Simulation summary

Task: estimate the RPBE ΔSCF on r2SCAN+rVV10 geometries result for a surface Ru atom (bonded to 9 Ru, and to O of the adsorbate; 0.1 Å above the adsorbate-free surface's top heavy atom; one of 4 alike) beside the adsorbed product of the step MoO2Cl2 → MoOCl2* + O* on bare Ru(0001) (coverage 0.99 per nm²) (remark: its lab check passed, but had no case like this; the product may have lower forms).
Answer: core-level Ru 3d5/2 binding energy (from the Fermi level, calibrated to one measured line) 279.90 eV and core-level Ru 3d5/2 binding-energy shift (relative to the substrate's own line) -0.10 eV